At the r2SCAN+rVV10 level, the reaction O-H* + HfCp2Me2 → O-Hf(C5H5)2Me* + CH4 (HfCp2Me2 = bis(cyclopentadienyl)dimethylhafnium) at a full inhibitor layer of acetic acid (bound by AcOH + OH* → C2H3O2* + H2O; 3.4 per nm²) on a-SiO2 with a surface OH coverage of 4.1 per nm² (1.45 nm² cell) (remark: one patch of a glass that a learned potential made; the slab has a lower form) shows a H–C distance between the reacting atoms in the transition state of 1.41 Å, a Hf–O distance between the reacting atoms in the transition state of 3.86 Å, an O–H distance between the reacting atoms in the transition state of 1.23 Å and a Hf–C distance between the reacting atoms in the transition state of 2.40 Å.